Crystal & Space group & Case & Method & Remark & Theoretical optical bandgap [eV] & lab value \\
\hline
Tl3TaS4 & I-43m & on the r2SCAN+rVV10 structure & G0W0 and the Bethe-Salpeter equation, for the lowest exciton, which may be dark or indirect & - & 3.46 & band gap 2.6 eV \\
alpha-MnS & - & structure from r2SCAN relaxation & r2SCAN with independent particles and HSE06's gap, where absorption reaches 1 per μm & by direct transitions alone, 0.68 eV above the indirect gap & 3.55 & - \\
rocksalt RbCl & - & lattice parameters and atomic positions from r2SCAN+rVV10 & r2SCAN+rVV10 with independent particles and HSE06's gap, where absorption reaches 1 per μm & - & 6.36 & band gap 8.2 eV (rocksalt, 80 K, direct, Γ15(3/2)-Γ1 interband threshold, optical absorption) \\
chernovite (YAsO₄) & - & structure from r2SCAN relaxation & G0W0 and the Bethe-Salpeter equation, for the lowest exciton, which may be dark or indirect & - & 6.43 & - \\